DFT results

Q: What does DFT (LDA) give for a 2D sheet of GaS (gallium monosulfide) (space group P6_3mc, hexagonal) (2 layers) (remark: doubtful)?
A: The harmonic average of the effective mass of holes over crystal directions is 4.334 mₑ.

Q: What does DFT-PBE give for Cd2HgS2Se (space group Cm, monoclinic)?
A: The harmonic average of the effective mass of holes over crystal directions is 0.163 mₑ.

Q: What does mBJ give for Al6PSb5 (space group Pm)?
A: The harmonic average of the effective mass of holes over crystal directions is 0.252 mₑ.

Task: estimate the DFT-PBE result for ZnSnO3 (zinc tin trioxide) (space group C2/m, monoclinic) (remark: doubtful).
Answer: harmonic average of the effective mass of holes over crystal directions 3.617 mₑ

Task: estimate the DFT-PBEsol result for Al10As12GaIn (space group Amm2, orthorhombic).
Answer: harmonic average of the effective mass of holes over crystal directions 0.224 mₑ, Voigt–Reuss–Hill shear modulus 38.64 GPa, isotropic Young's modulus in the Voigt–Reuss–Hill (VRH) scheme 98.03 GPa, highest Γ-point phonon frequency of the simulation cell 376.4 cm-1, E_mix (ref. GaAl5As6 and InAl5As6, both Pmm2) 0.554 meV/atom and ν_H 0.269

Q: What does WC give for BaPbSSe (space group R3m, rhombohedral)?
A: The harmonic average of the effective mass of holes over crystal directions is 0.406 mₑ.

Q: What does r2SCAN+D3(BJ) give for ZrSn3Se2S6 (space group C2/m)?
A: The harmonic average of the effective mass of holes over crystal directions is 0.563 mₑ and the E_mix (ref. ZrSn3Se8 and ZrSn3S8, both P-3m1) is 8.000 meV/atom.

Q: What does DFT-PBEsol give for Al2BGaN2P2 (space group Pm, monoclinic)?
A: The harmonic average of the effective mass of holes over crystal directions is 0.384 mₑ, the Voigt–Reuss–Hill shear modulus is 73.16 GPa, the isotropic Young's modulus in the Voigt–Reuss–Hill (VRH) scheme is 187.2 GPa, the highest Γ-point phonon frequency of the simulation cell is 833.8 cm-1, the E_mix (ref. GaAlNP and BAlNP, both Pmc21) is 34.63 meV/atom and the ν_H is 0.280.

Q: What does DFT (LDA) give for GeSb2SeTe3 (space group R3m, rhombohedral) (remark: doubtful: the gap is so narrow that the bands may be inverted)?
A: The harmonic average of the effective mass of holes over crystal directions is 0.074 mₑ.

Task: estimate the DFT (LDA) result for a 2D sheet of HfSSe (space group P3m1, trigonal) (2 layers).
Answer: harmonic average of the effective mass of holes over crystal directions 0.191 mₑ

Q: What does DFT-PBEsol give for GaAlInP2As (space group Cm)?
A: The harmonic average of the effective mass of holes over crystal directions is 0.191 mₑ, the Voigt–Reuss–Hill shear modulus is 39.41 GPa, the isotropic Young's modulus in the Voigt–Reuss–Hill (VRH) scheme is 100.3 GPa, the highest Γ-point phonon frequency of the simulation cell is 424.0 cm-1, the E_mix (ref. GaAl2P2As and GaIn2P2As, both Cm) is 9.496 meV/atom and the ν_H is 0.273.

Task: estimate the PBE+D3 result for Br3ClMg2 (space group P2/m, monoclinic) (remark: doubtful).
Answer: harmonic average of the effective mass of holes over crystal directions 1.085 mₑ

Task: estimate the r2SCAN+D4 result for AgCuLi4Sb2 (space group R3m, rhombohedral).
Answer: harmonic average of the effective mass of holes over crystal directions 0.158 mₑ

Task: estimate the DFT-PBEsol result for Al2Ga3InN6 (space group P31m, trigonal).
Answer: harmonic average of the effective mass of holes over crystal directions 0.497 mₑ, Voigt–Reuss–Hill shear modulus 99.67 GPa, isotropic Young's modulus in the Voigt–Reuss–Hill (VRH) scheme 253.0 GPa, highest Γ-point phonon frequency of the simulation cell 728.4 cm-1, E_mix (ref. GaAlN2 and GaInN2, both P3m1) -21.35 meV/atom and ν_H 0.269

Q: What does DFT-r2SCAN give for NiPd3Sn4Zr4 (space group P-43m, cubic)?
A: The harmonic average of the effective mass of holes over crystal directions is 0.509 mₑ, the Voigt–Reuss–Hill shear modulus is 65.78 GPa, the isotropic Young's modulus in the Voigt–Reuss–Hill (VRH) scheme is 168.8 GPa, the highest Γ-point phonon frequency of the simulation cell is 216.7 cm-1, the E_mix (ref. ZrNiSn and ZrPdSn, both F-43m) is 6.915 meV/atom and the ν_H is 0.283.

Task: estimate the DFT-PBEsol result for In2N4ScY (space group Pmm2, orthorhombic) (remark: doubtful).
Answer: harmonic average of the effective mass of holes over crystal directions 0.674 mₑ

Task: estimate the PBE+D3(BJ) result for Bi2SSb2Se3Te2 (space group Pm, monoclinic) (remark: doubtful).
Answer: harmonic average of the effective mass of holes over crystal directions 0.171 mₑ

Q: What does DFT-r2SCAN give for beta-Sn3N4 (space group P63/m) (remark: doubtful)?
A: The harmonic average of the effective mass of holes over crystal directions is 2.686 mₑ.

Task: estimate the DFT (LDA) result for a 2D sheet of 3R-MoSSe (space group R3m, rhombohedral) (1 layer) (remark: doubtful).
Answer: harmonic average of the effective mass of holes over crystal directions 0.681 mₑ

Task: estimate the DFT-r2SCAN result for GaLuO3 (space group C2/m, monoclinic).
Answer: harmonic average of the effective mass of holes over crystal directions 1.270 mₑ

Task: estimate the DFT (LDA) result for a 2D sheet of Bi2STe2 (space group R-3m, rhombohedral) (2 layers).
Answer: harmonic average of the effective mass of holes over crystal directions 0.292 mₑ

Q: What does DFT-PBE give for HfSnSi2O8 (space group I-4m2)?
A: The harmonic average of the effective mass of holes over crystal directions is 2.281 mₑ and the highest Γ-point phonon frequency of the simulation cell is 954.7 cm-1.

Q: What does r2SCAN+D3(BJ) give for Ga2SSe (space group P6_3mc, hexagonal)?
A: The harmonic average of the effective mass of holes over crystal directions is 0.404 mₑ.

Task: estimate the optB88-vdW result for a sheet of 1T-HfSe2 (space group P-3m1) (4 layers).
Answer: harmonic average of the effective mass of holes over crystal directions 0.194 mₑ